Computed values

Ba2Sr2Ti2Te7Se [P1], at 4 GPa by PBEsol -> longest distance from Te to its first shell of neighbours 2.555 Å, change in volume -11.82 %
ZnCd3Te4 [Amm2] by HSE06 -> longest distance from Te to its first shell of neighbours 2.853 Å
Au2BaSiTe3Se [P1], +1.6% uniaxial deformation along [100] by HSE06 -> longest distance from Te to its first shell of neighbours 2.607 Å, mean transverse strain -0.424 %
FeAsTe [P2_1/c], -2% uniaxial deformation along [010] by HSE06 -> longest distance from Te to its first shell of neighbours 2.652 Å, mean transverse strain 0.259 %
Mg5S3SeTe [Imm2], under an applied pressure of 2 GPa by r2SCAN -> longest distance from Te to its first shell of neighbours 2.706 Å, change in volume -3.522 %
TlTeS [P1], (001) biaxial strain, ε = +0.75% by r2SCAN -> longest distance from Te to its first shell of neighbours 3.241 Å, strain normal to the (001) plane -0.828 %
Sr5Se4Te [Immm], +3.6% uniaxial deformation along [001] by r2SCAN -> longest distance from Te to its first shell of neighbours 3.334 Å, mean transverse strain -0.890 %
HgAu2SiS3Te [Cm], (001) biaxial strain, ε = +2.25% by r2SCAN -> longest distance from Te to its first shell of neighbours 3.016 Å, strain normal to the (001) plane -2.908 %